DFT results

| compound | space group | case | theory | remark | result |
|---|---|---|---|---|---|
| a-Ga-Zn-O (cation ratio Ga:Zn = 1:5) | - | Zn atom (bonded to 4 O; 3.03 Å from the defect) (the higher in shift of 2 such) at an O vacancy holding two H (charge 0; as two H on metals; the missing O was bonded to 2 Ga and 1 Zn; nearest metals Ga at 1.7 Å, Zn at 1.9 Å, Ga at 2.9 Å, Zn at 3.4 Å and Zn at 3.6 Å) | r²SCAN | not checked against measurements; a learned potential made the glass; includes a lasting rearrangement of the glass; with the core hole its sign may differ | initial-state Zn 1s binding energy relative to the average for zinc in the defect-free film -0.04 eV; initial-state chemical shift of the Zn 1s XPS binding energy from the same atom's defect-free value -0.04 eV |
| amorphous In-Ga-Zn-O (In:Ga:Zn = 1:3:6) | - | H atom (neighbours In at 1.76 Å (which has 4 O), Zn at 1.91 Å (4 O); nearest O at 2.34 and 2.77 Å) at an O vacancy holding one H (charge 0; as H on metal; the missing O was bonded to 1 In and 2 Zn; nearest metals Zn at 1.8 Å, In at 2.2 Å, Zn at 2.5 Å, Zn at 2.8 Å and Zn at 3.0 Å) | r²SCAN | not checked against measurements; a learned potential made the glass; it may ionize in a larger cell; this form is never the stable one in HSE06 | isotropic hyperfine coupling a<sub>iso</sub>(¹H) 10.1 MHz; ¹H HFCC (smallest-magnitude principal component) 8.6 MHz; ¹H hyperfine coupling tensor principal component (intermediate in magnitude) 9.2 MHz; largest-magnitude principal value of the ¹H hyperfine tensor 12.5 MHz |
| HCN adsorbed on Si-terminated ZrSi2(021) (axes c < a < b) | - | - | detailed balance with unit sticking on optB88-vdW//rev-vdW-DF2 | the same calculation in rev-vdW-DF2 missed its lab check on binding energies | lg(k<sub>des</sub>/s⁻¹) at T = 200 °C -1.3; lg(k<sub>des</sub>/s⁻¹) at T = 300 °C 1.9; lg(k<sub>des</sub>/s⁻¹) at T = 400 °C 4.1 |
| monoclinic ZrO2 | P21/c | S on O's site, on the O site with 3 Zr neighbours at a mean 2.09 Å, net spin 1 μB at charge +1 and 0 μB at charge 0 | r²SCAN | it has rearranged away from the named sites; one charge is never the lowest (negative U); such energies were too low in their lab check | vertical emission energy for recombination of a conduction band electron with the defect in charge state +1 2.03 eV; vertical defect-to-conduction-band transition energy, initial charge 0 4.07 eV |
| single F atom adsorbed on the pristine β-Mo<sub>2</sub>N(001) surface | - | - | transition-state theory on rev-vdW-DF2 | the same calculation in r2SCAN+rVV10 missed its lab check on barriers | adatom hop rate per path along the easy diffusion direction at 25 °C 5.6e+06 s⁻¹; adatom hop rate per path along the easy diffusion direction at 100 °C 8.2e+07 s⁻¹; adatom hop rate per path along the easy diffusion direction at 250 °C 1.8e+09 s⁻¹; adatom hop rate per path along the easy diffusion direction at 400 °C 9.9e+09 s⁻¹ |
| isolated system of one neutral technetium atom and one neutral barium atom | - | lowest-energy electronic solution found, vs. two non-interacting atoms | scalar-relativistic LDA | not checked against measurements | interaction potential at an internuclear distance of 0.8 Å 647.3 eV; interaction potential at an internuclear distance of 0.9 Å 409.3 eV; interaction potential at an internuclear distance of 1 Å 260.7 eV; interaction potential at an internuclear distance of 1.1 Å 164.9 eV; interaction potential at an internuclear distance of 1.2 Å 104.7 eV; interaction potential at an internuclear distance of 1.3 Å 65.86 eV |
| decomposition step of surface-bound cyclic C(CH<sub>2</sub>)CCHCHCH to cyclic C(CH)CCHCHCH plus adsorbed H on Al/Sc-terminated Al<sub>3</sub>Sc(111) | - | - | r2SCAN+rVV10//rev-vdW-DF2 | not checked against measurements | ΔE<sub>rxn</sub> (species adsorbed separately) 0.04 eV |
| gaseous Si(NC4H8) | - | name: (pyrrolidino)silicon | r2SCAN-D4//ωB97X-D3(BJ) | not checked against measurements; a ground state's spin is unsure | EA_adiab 0.34 eV; anion VDE 0.57 eV |
| surface reaction CH<sub>3</sub>NCH<sub>2</sub>(ads) + O(ads) → CH<sub>3</sub>NCH(ads) + OH(ads) on Mo(321) | - | - | harmonic transition-state theory on RPBE//rev-vdW-DF2 | - | log10 of the forward rate constant in site⁻¹ s⁻¹ at 200 °C and unit coverages -3.4; log10 of the forward rate constant in site⁻¹ s⁻¹ at 300 °C and unit coverages -0.6; log10 of the forward rate constant in site⁻¹ s⁻¹ at 400 °C and unit coverages 1.4; base-10 logarithm of the per-site reverse rate constant in s⁻¹ at 300 °C and unit coverages 1.1 |
| Si(100)-(2×1), with one H on each dimer atom | - | band of the symmetric C-H stretch of CH3 bonded to N (4 modes per cell) at the reacting site after the step Si-H* + HfCp(NMe2)3 → Si-Hf(C5H5)(NMe2)2* + HNMe2, 1.2 nm² cell | rev-vdW-DF2 | not checked against measurements; the product may have lower forms | IR band intensity per simulation cell (electric field along the surface normal) 61 km/mol |
| amorphous In-Ga-Zn-O (In:Ga:Zn = 1:3:2) | - | Ga atom (bonded to 5 O; 3.77 Å from the defect) at an O vacancy holding one H (charge -1; as H on metal; the missing O was bonded to 2 In, 1 Ga and 1 Zn; nearest metals In at 2.0 Å, In at 2.2 Å, Ga at 2.2 Å, Zn at 2.3 Å and Ga at 3.5 Å) | r²SCAN | not checked against measurements; a learned potential made the glass; metals trap two of the electrons, and in HSE06 such forms are almost never as stable as charge +1; without the cell's charged background, about 0.2 eV higher per unit of positive charge; with the core hole its sign may differ | initial-state Ga 1s binding energy relative to the average for gallium in the defect-free film 0.34 eV; initial-state chemical shift of the Ga 1s XPS binding energy from the same atom's defect-free value 0.00 eV |
| elementary step Rh(CH<sub>2</sub>CHCH<sub>2</sub>)<sub>2</sub>* → Rh(CH<sub>2</sub>CHCH<sub>2</sub>)* + CH<sub>2</sub>CHCH<sub>2</sub>* on RhAl(110) with mixed Al/Rh termination | - | - | optB88-vdW//rev-vdW-DF2 | the same calculation in rev-vdW-DF2 missed its lab check | barrier height from the adsorbed reactant to the transition state 0.51 eV |